Calculated properties

When a sheet of Ga4 S2 Se1 Te1 is calculated with r2SCAN, the enthalpy of mixing from the two-dimensional end members Ga2SeS and Ga2TeS of the same structure type is 2.665 meV atom⁻¹. When a sheet of Ga8 S4 Se3 Te1 is calculated with WC, the enthalpy of mixing from the two-dimensional end members Ga2SeS and Ga2TeS of the same structure type is 3.083 meV atom⁻¹. We ran LDA on a sheet of Ga8 S4 Se1 Te3 (remark: doubtful: it includes the strain energy of another functional's geometry) and found that its enthalpy of mixing from the two-dimensional end members Ga2SeS and Ga2TeS of the same structure type is 3.413 meV atom⁻¹.